Relaxed structures from a DFT study of interstitial Ni at the As core of the Frank partial of vacancy type in GaAs (F-43m)

They can include metastable forms and reference structures, such as a clean host or a free molecule. Learned potentials proposed many of the starting structures, and made any amorphous part.

The defect in the dipole's cell (As308Ga308Ni, charge -2), relaxed in r2SCAN:
617
Lattice="21.3215 -21.2769 -1.8854 20.0624 21.2769 1.9412 0 0 16.0337" pbc="T T T"
As 23.972 -11.876 0.046
Ga 26.292 -11.042 0.024
As 26.294 -8.583 0.029
Ga 21.701 -7.752 0.05
Ga 28.54 -7.615 0.004
As 33.07 -7.458 0.028
Ga 7.877 -6.609 0.04
Ga 35.272 -6.265 0.047
As 21.71 -5.307 0.05
As 28.514 -5.206 0.019
Ga 24.009 -4.542 0.037
As 7.932 -4.153 0.029
Ga 30.557 -3.88 0.031
As 35.278 -3.736 0.046
Ga 3.358 -2.953 0.024
As 24.105 -2.108 0.035
Ga 29.544 -1.697 0.029
Ga 26.366 -1.222 0.018
As 3.486 -0.469 0.029
As 37.705 -0.356 0.044
As 19.103 -18.344 0.088
Ga 21.494 -17.583 0.089
As 21.585 -15.118 0.069
Ga 23.946 -14.342 0.054
Ga 16.947 -14.097 0.074
As 17.002 -11.633 0.068
Ga 19.348 -10.945 0.062
Ga 12.435 -10.392 0.07
As 19.38 -8.496 0.06
As 12.449 -7.948 0.082
Ga 14.811 -7.371 0.057
As 14.838 -4.943 0.053
Ga 17.181 -4.323 0.063
Ga 10.274 -3.452 0.073
Ga 37.637 -2.852 0.051
As 17.249 -1.907 0.074
Ga 19.556 -1.173 0.055
Ga 12.537 -0.628 0.2
Ga 14.969 2.119 0.212
As 12.634 1.766 0.849
As 10.322 -1.202 1.239
Ga 9.476 7.557 1.78
As 7.358 6.183 1.936
As 14.091 7.649 1.917
As 9.535 10.021 1.872
As 16.306 11.024 1.945
Ga 11.684 11.327 1.907
Ga 27.463 -14.292 2.03
As 27.474 -11.787 2.037
Ga 29.689 -10.627 2.01
As 29.762 -8.161 2.028
Ga 25.153 -7.766 2.036
As 8.976 -7.561 2.048
Ga 31.893 -6.787 2.036
As 25.153 -5.314 2.038
Ga 27.412 -4.386 2.023
As 31.889 -4.275 2.037
As 4.498 -3.834 2.03
Ga 6.885 -3.132 2.013
Ga 34.053 -2.936 2.043
As 27.732 -1.954 2.026
Ga 22.994 -1.248 2.043
As 7.056 -0.621 1.994
As 34.062 -0.305 2.036
Ga 4.754 0.307 2.041
Ga 38.95 0.452 2.046
Ga 31.873 0.996 2.026
As 22.991 1.18 2.04
Ga 25.296 1.957 2.028
As 4.96 2.815 2.006
As 32.155 3.479 2.018
Ga 7.383 3.597 1.998
Ga 34.541 4.034 2.02
As 25.303 4.364 2.019
As 18.544 4.527 2.037
Ga 27.646 4.935 2.016
Ga 20.827 5.307 2.022
As 34.652 6.52 2.009
As 27.726 7.366 2.001
As 20.848 7.746 1.988
Ga 30.104 7.876 2.004
Ga 23.161 8.487 1.993
Ga 16.333 8.58 1.957
As 30.127 10.33 1.996
As 23.191 10.929 1.978
Ga 25.531 11.619 1.986
Ga 18.611 11.866 1.96
As 25.572 14.062 1.978
As 18.636 14.322 1.951
Ga 20.978 15.107 1.961
As 21.044 17.565 1.954
As 22.674 -18.408 2.1
Ga 17.936 -17.49 2.09
As 25.118 -15.147 2.066
As 18.063 -15.011 2.077
Ga 20.426 -14.278 2.074
As 20.481 -11.814 2.065
As 13.55 -11.334 2.068
Ga 22.818 -11.045 2.053
Ga 15.9 -10.709 2.072
As 22.844 -8.586 2.05
As 15.924 -8.261 2.071
Ga 18.269 -7.618 2.066
Ga 11.345 -6.995 2.088
As 18.295 -5.182 2.067
As 11.351 -4.557 2.072
Ga 20.607 -4.451 2.057
Ga 13.736 -4.103 2.076
As 20.69 -2.015 2.055
As 13.8 -1.71 2.071
Ga 16.141 -1.093 2.1
As 16.272 1.308 2.088
Ga 18.525 2.095 2.061
Ga 13.993 5.25 2.112
As 11.573 4.73 2.51
As 12.745 1.49 3.361
As 10.852 6.869 3.657
Ga 12.893 8.27 3.898
As 12.89 10.707 3.918
Ga 15.128 11.768 3.947
As 15.146 14.247 3.939
As 17.499 17.598 3.945
As 19.963 20.877 3.942
Ga 26.277 -11.039 4.042
As 26.283 -8.578 4.044
Ga 28.516 -7.582 4.024
As 33.074 -7.471 4.038
Ga 7.868 -6.62 4.044
As 28.499 -5.183 4.035
Ga 24.014 -4.545 4.046
As 7.909 -4.151 4.036
Ga 30.555 -3.878 4.039
As 35.277 -3.737 4.046
Ga 3.346 -2.96 4.023
As 24.109 -2.11 4.048
Ga 29.543 -1.696 4.015
Ga 26.371 -1.227 4.04
As 3.45 -0.476 4.016
As 37.702 -0.354 4.049
Ga 1.134 0.394 4.007
As 30.534 0.502 4.036
Ga 35.356 0.516 4.032
As 26.401 1.154 4.042
Ga 21.864 2.021 4.048
Ga 15.035 2.101 4.014
As 8.552 2.593 4.026
As 35.615 3.047 4.029
Ga 3.752 3.649 3.987
As 28.737 4.122 4.04
As 21.918 4.455 4.033
Ga 31.124 4.486 4.034
Ga 24.222 5.197 4.039
Ga 17.429 5.342 4.038
As 31.212 6.943 4.014
Ga 33.578 7.487 4.017
As 24.274 7.626 3.997
As 17.438 7.777 3.98
Ga 26.612 8.284 3.984
Ga 19.733 8.586 3.993
As 26.644 10.714 3.983
As 19.748 11.034 3.971
Ga 29.018 11.265 3.997
Ga 22.074 11.8 3.979
As 22.118 14.254 3.969
Ga 24.473 14.976 3.979
Ga 17.465 15.128 3.952
Ga 19.871 18.4 3.952
As 19.102 -18.343 4.1
Ga 21.493 -17.584 4.103
As 21.58 -15.119 4.083
Ga 23.939 -14.342 4.072
Ga 16.946 -14.105 4.08
As 23.962 -11.876 4.061
As 17.004 -11.64 4.073
Ga 19.35 -10.949 4.07
Ga 12.448 -10.405 4.071
As 19.384 -8.5 4.067
As 12.467 -7.966 4.067
Ga 21.705 -7.755 4.057
Ga 14.822 -7.368 4.09
Ga 35.273 -6.266 4.053
As 21.715 -5.31 4.057
As 14.852 -4.935 4.096
Ga 17.198 -4.328 4.083
Ga 10.292 -3.658 4.137
Ga 37.634 -2.851 4.059
As 17.285 -1.911 4.089
Ga 19.584 -1.168 4.067
Ga 12.716 -0.807 4.09
Ga 8.212 0.078 4.087
As 19.571 1.265 4.089
As 15.171 4.497 4.075
Ga 11.028 3.078 4.227
As 10.35 -1.236 4.772
Ga 28.614 1.832 4.796
Ga 9.563 7.318 5.778
As 9.598 9.873 5.829
As 7.351 6.138 5.893
As 13.995 7.522 5.931
Ga 11.684 11.305 5.92
Ga 27.5 -14.318 6.04
As 27.49 -11.807 6.031
Ga 29.717 -10.671 5.953
As 29.774 -8.19 6.001
Ga 25.149 -7.76 6.05
Ga 31.891 -6.785 6.034
Ga 27.41 -4.377 6.044
As 31.889 -4.27 6.043
As 4.473 -3.847 6.033
Ga 6.85 -3.169 6.045
As 27.748 -1.948 6.044
As 34.124 -0.335 6.046
Ga 4.659 0.327 6.023
Ga 31.933 0.876 6.037
As 22.95 1.169 6.049
Ga 25.225 1.916 6.037
As 4.951 2.814 5.992
As 32.153 3.415 6.027
Ga 7.386 3.58 6.002
Ga 34.527 4.023 6.032
As 25.345 4.345 6.025
Ga 27.673 5.067 6.022
Ga 20.807 5.293 6.037
As 34.651 6.509 6.024
As 27.712 7.462 6.009
As 20.858 7.736 5.994
Ga 30.107 7.891 6.012
Ga 16.248 8.512 5.974
Ga 23.169 8.486 5.999
As 30.137 10.34 6.003
As 23.191 10.926 5.985
As 16.282 10.977 5.957
Ga 25.536 11.594 5.992
Ga 18.589 11.842 5.97
As 25.568 14.044 5.984
As 18.624 14.305 5.96
Ga 20.967 15.096 5.968
As 21.034 17.557 5.96
As 22.69 -18.408 6.11
Ga 17.934 -17.488 6.101
As 25.139 -15.152 6.07
As 18.06 -15.009 6.089
Ga 20.422 -14.276 6.086
As 20.478 -11.812 6.077
As 13.546 -11.329 6.085
Ga 22.814 -11.042 6.066
Ga 15.903 -10.729 6.08
As 22.841 -8.583 6.064
As 15.934 -8.288 6.079
As 8.978 -7.566 6.053
Ga 18.275 -7.63 6.077
Ga 11.367 -7.088 6.08
As 25.152 -5.309 6.052
As 18.302 -5.197 6.081
As 11.413 -4.664 6.074
Ga 20.611 -4.461 6.067
Ga 13.747 -4.009 6.097
Ga 34.069 -2.951 6.051
As 20.685 -2.028 6.074
As 13.849 -1.563 6.125
Ga 22.988 -1.259 6.058
Ga 16.2 -1.038 6.088
As 6.92 -0.641 6.06
Ga 38.943 0.452 6.061
As 16.057 1.366 6.125
Ga 18.386 2.105 6.074
As 18.508 4.534 6.063
Ga 13.895 5.07 6.059
As 12.106 3.434 6.361
As 10.382 -1.197 7.319
Ga 28.614 1.833 7.27
As 10.707 6.853 7.836
Ga 8.325 0.177 7.947
Ga 12.827 8.193 7.929
As 12.874 10.658 7.93
As 15.139 14.24 7.948
Ga 26.291 -11.042 8.041
As 26.293 -8.583 8.046
Ga 28.54 -7.615 8.021
As 33.069 -7.458 8.045
As 28.513 -5.205 8.036
As 7.92 -4.167 8.038
Ga 30.557 -3.88 8.049
Ga 10.291 -3.621 7.981
Ga 3.355 -2.958 8.04
Ga 29.545 -1.698 8.049
Ga 26.369 -1.222 8.041
As 3.476 -0.473 8.049
Ga 1.149 0.395 8.027
As 30.532 0.502 8.035
As 26.402 1.158 8.032
As 19.571 1.258 8.049
As 8.585 2.808 8.036
As 35.614 3.046 8.038
Ga 3.776 3.645 8.001
As 28.736 4.127 8.01
As 21.924 4.452 8.035
Ga 31.124 4.486 8.016
Ga 24.226 5.195 8.011
As 31.212 6.942 8.015
Ga 33.576 7.49 8.026
As 24.271 7.625 8.009
As 17.448 7.778 7.976
Ga 26.611 8.281 8.029
Ga 19.74 8.584 7.987
As 26.642 10.712 8.008
As 19.749 11.032 7.976
Ga 29.016 11.258 8.005
Ga 15.108 11.753 7.952
Ga 22.074 11.796 7.986
As 22.113 14.249 7.976
Ga 24.466 14.963 7.981
Ga 17.46 15.125 7.96
As 17.496 17.597 7.953
Ga 19.87 18.4 7.962
As 19.964 20.879 7.96
As 19.106 -18.343 8.106
Ga 21.498 -17.584 8.109
As 21.586 -15.119 8.087
Ga 23.947 -14.344 8.075
Ga 16.947 -14.099 8.095
As 23.972 -11.878 8.064
As 17.004 -11.635 8.091
Ga 19.349 -10.948 8.083
Ga 12.435 -10.401 8.094
As 19.383 -8.499 8.084
As 12.453 -7.954 8.107
Ga 21.703 -7.753 8.071
Ga 14.819 -7.386 8.074
Ga 7.874 -6.631 8.055
Ga 35.272 -6.264 8.065
As 21.712 -5.308 8.074
As 14.852 -4.958 8.075
Ga 24.011 -4.543 8.059
Ga 17.194 -4.329 8.082
As 35.277 -3.736 8.064
Ga 37.635 -2.852 8.07
As 24.109 -2.109 8.062
As 17.256 -1.91 8.102
Ga 19.565 -1.174 8.081
Ga 12.697 -0.603 8.1
As 37.7 -0.355 8.068
Ga 35.355 0.514 8.062
Ga 21.864 2.017 8.052
As 15.11 4.518 8.106
Ga 17.384 5.346 8.072
Ga 14.956 2.112 8.226
Ga 10.733 4.332 8.152
As 12.606 1.733 8.882
Ga 9.475 7.561 9.795
As 7.362 6.18 9.947
As 14.093 7.652 9.934
As 9.534 10.024 9.888
Ga 11.685 11.328 9.924
Ga 27.468 -14.294 10.047
Ga 29.689 -10.626 10.028
As 29.762 -8.161 10.044
Ga 27.413 -4.386 10.042
As 4.502 -3.835 10.042
Ga 6.895 -3.161 10.041
As 27.735 -1.954 10.046
As 7.126 -0.649 10.004
Ga 4.797 0.309 10.021
Ga 31.872 0.997 10.045
Ga 25.295 1.956 10.046
As 4.971 2.814 10.021
As 32.155 3.479 10.036
Ga 7.391 3.594 10.035
Ga 34.541 4.033 10.041
As 25.302 4.363 10.036
Ga 27.646 4.933 10.033
Ga 20.824 5.304 10.037
As 34.653 6.517 10.034
As 27.726 7.365 10.018
As 20.847 7.744 10.005
Ga 30.104 7.873 10.021
Ga 23.16 8.485 10.009
Ga 16.335 8.58 9.974
As 30.127 10.326 10.013
As 23.19 10.927 9.995
As 16.307 11.024 9.962
Ga 25.53 11.613 10.002
Ga 18.612 11.865 9.977
As 25.567 14.057 9.99
As 18.636 14.321 9.967
Ga 20.978 15.105 9.978
As 21.041 17.564 9.969
As 22.686 -18.41 10.118
Ga 17.938 -17.491 10.109
As 25.124 -15.154 10.081
As 18.065 -15.012 10.097
Ga 20.428 -14.279 10.093
As 20.483 -11.815 10.084
As 27.476 -11.789 10.052
As 13.546 -11.326 10.095
Ga 22.819 -11.047 10.071
Ga 15.899 -10.707 10.092
As 22.846 -8.588 10.07
As 15.921 -8.258 10.097
Ga 25.154 -7.767 10.055
As 8.965 -7.56 10.068
Ga 18.267 -7.616 10.087
Ga 11.319 -6.957 10.078
Ga 31.893 -6.787 10.053
As 25.156 -5.316 10.058
As 18.291 -5.18 10.094
As 11.325 -4.493 10.079
Ga 20.603 -4.451 10.078
As 31.889 -4.275 10.054
Ga 13.727 -4.109 10.076
Ga 34.053 -2.936 10.061
As 20.68 -2.014 10.086
As 13.728 -1.715 10.067
Ga 22.987 -1.248 10.067
Ga 16.09 -1.082 10.092
As 34.06 -0.306 10.056
Ga 38.953 0.453 10.067
As 22.99 1.18 10.058
As 16.259 1.314 10.103
Ga 18.52 2.092 10.074
As 18.539 4.524 10.054
Ga 13.993 5.255 10.135
As 11.573 4.737 10.543
As 12.755 1.494 11.386
As 10.85 6.877 11.674
Ga 12.896 8.272 11.917
As 12.891 10.708 11.935
Ga 28.517 -7.583 12.042
Ga 3.366 -2.956 12.047
Ga 29.543 -1.696 12.032
As 3.515 -0.474 12.025
Ga 1.177 0.391 12.015
Ga 15.038 2.108 12.039
As 8.554 2.596 12.047
As 35.616 3.046 12.047
Ga 3.765 3.639 12.016
As 21.916 4.453 12.049
As 31.211 6.944 12.032
Ga 33.575 7.492 12.038
As 24.273 7.626 12.014
As 17.44 7.78 11.998
Ga 26.612 8.284 12.001
Ga 19.734 8.587 12.01
As 26.644 10.716 12.001
As 19.75 11.036 11.988
Ga 29.019 11.263 12.014
Ga 15.129 11.769 11.964
Ga 22.076 11.801 11.997
As 15.148 14.248 11.956
As 22.121 14.255 11.986
Ga 24.478 14.973 11.998
Ga 17.467 15.129 11.97
As 17.502 17.599 11.962
Ga 19.875 18.399 11.972
As 19.969 20.877 11.967
As 19.107 -18.344 12.116
Ga 21.499 -17.587 12.121
As 21.584 -15.122 12.099
Ga 23.944 -14.345 12.088
Ga 16.946 -14.103 12.098
As 23.965 -11.878 12.077
As 17.003 -11.638 12.091
Ga 26.28 -11.042 12.058
Ga 19.349 -10.948 12.088
Ga 12.435 -10.364 12.083
As 26.286 -8.58 12.061
As 19.382 -8.499 12.086
As 12.44 -7.911 12.081
Ga 21.704 -7.755 12.074
As 33.075 -7.471 12.055
Ga 14.804 -7.348 12.105
Ga 7.866 -6.617 12.073
Ga 35.274 -6.266 12.07
As 21.713 -5.31 12.076
As 28.502 -5.184 12.053
As 14.82 -4.913 12.121
Ga 24.013 -4.545 12.063
Ga 17.17 -4.315 12.096
As 7.906 -4.156 12.065
Ga 30.556 -3.877 12.057
As 35.279 -3.737 12.062
Ga 37.637 -2.852 12.076
As 24.108 -2.111 12.067
As 17.216 -1.896 12.107
Ga 19.533 -1.167 12.081
Ga 26.369 -1.227 12.058
Ga 12.629 -0.81 12.083
As 37.704 -0.355 12.066
Ga 8.314 0.062 12.079
As 30.532 0.502 12.053
Ga 35.357 0.515 12.05
As 26.4 1.154 12.059
As 19.561 1.264 12.105
Ga 21.857 2.018 12.063
As 28.736 4.123 12.057
As 15.174 4.504 12.096
Ga 31.124 4.487 12.052
Ga 24.22 5.196 12.056
Ga 17.431 5.345 12.057
Ga 10.268 -3.565 12.157
Ga 11.027 3.073 12.252
As 10.335 -1.203 12.749
Ga 28.613 1.833 12.814
Ga 9.561 7.319 13.803
As 9.6 9.874 13.845
As 7.353 6.141 13.909
Ga 11.685 11.306 13.938
As 27.491 -11.806 14.049
Ga 29.719 -10.672 13.971
As 29.776 -8.191 14.018
As 4.968 2.807 14.017
As 32.152 3.417 14.044
Ga 7.399 3.583 14.035
Ga 34.526 4.024 14.049
As 25.344 4.346 14.041
Ga 27.672 5.07 14.039
As 34.65 6.511 14.041
As 13.997 7.523 13.951
As 27.712 7.466 14.026
As 20.859 7.735 14.011
Ga 30.108 7.897 14.03
Ga 16.249 8.515 13.992
Ga 23.169 8.486 14.016
As 30.134 10.347 14.023
As 23.191 10.926 14.003
As 16.283 10.98 13.974
Ga 25.535 11.596 14.012
Ga 18.592 11.846 13.988
As 25.567 14.045 14.005
As 18.629 14.308 13.977
Ga 20.974 15.1 13.987
As 21.047 17.561 13.976
As 22.692 -18.409 14.127
Ga 17.935 -17.489 14.116
As 25.14 -15.152 14.086
As 18.061 -15.009 14.104
Ga 20.423 -14.277 14.1
Ga 27.502 -14.318 14.057
As 20.479 -11.813 14.092
As 13.539 -11.313 14.091
Ga 22.815 -11.043 14.081
Ga 15.898 -10.719 14.094
As 22.842 -8.584 14.079
As 15.923 -8.276 14.092
Ga 25.15 -7.762 14.066
As 8.981 -7.555 14.077
Ga 18.265 -7.621 14.089
Ga 11.358 -7.003 14.113
Ga 31.892 -6.786 14.052
As 25.153 -5.311 14.068
As 18.288 -5.188 14.091
As 11.36 -4.573 14.139
Ga 20.599 -4.459 14.079
Ga 27.41 -4.377 14.06
As 31.89 -4.271 14.06
Ga 13.701 -3.97 14.124
As 4.491 -3.837 14.057
Ga 6.873 -3.141 14.075
Ga 34.07 -2.952 14.068
As 20.666 -2.025 14.078
As 27.749 -1.949 14.059
Ga 22.973 -1.258 14.067
Ga 16.104 -1.047 14.126
As 7.016 -0.633 14.092
As 34.123 -0.336 14.063
Ga 4.738 0.307 14.055
Ga 38.957 0.451 14.071
Ga 31.933 0.877 14.053
As 22.946 1.17 14.064
As 16.051 1.363 14.145
Ga 25.222 1.917 14.053
Ga 18.378 2.101 14.093
As 18.509 4.532 14.081
Ga 13.901 5.07 14.085
Ga 20.806 5.292 14.054
As 13.732 -1.528 14.178
As 12.108 3.44 14.384
Ni 10.369 -1.19 15.053
Ga 28.613 1.835 15.287
As 10.709 6.845 15.855
Ga 12.824 8.19 15.947
As 12.874 10.657 15.947
Ga 8.505 0.102 16.023
Ga 1.161 0.392 16.038
As 26.401 1.158 16.047
Ga 3.778 3.644 16.016
As 28.735 4.129 16.026
Ga 31.124 4.488 16.032
Ga 24.227 5.197 16.028
As 31.212 6.945 16.032
Ga 33.573 7.502 16.037
As 24.273 7.627 16.026
As 17.453 7.787 15.993
Ga 26.612 8.286 16.047
Ga 19.744 8.59 16.004
As 26.644 10.717 16.027
As 19.753 11.037 15.993
Ga 29.017 11.272 16.026
Ga 15.108 11.753 15.969
Ga 22.077 11.802 16.004
As 15.141 14.241 15.964
As 22.119 14.255 15.994
Ga 24.472 14.975 16.004
Ga 17.462 15.126 15.977
As 17.502 17.598 15.968
Ga 19.878 18.401 15.977
As 19.985 20.879 15.965
As 30.531 0.503 16.051
Ga 35.358 0.514 16.075
As 19.569 1.259 16.066
Ga 21.862 2.018 16.068
As 8.599 2.809 16.06
As 35.615 3.045 16.053
As 15.129 4.525 16.124
As 21.925 4.453 16.052
Ga 17.393 5.357 16.089
Ga 10.702 4.316 16.163
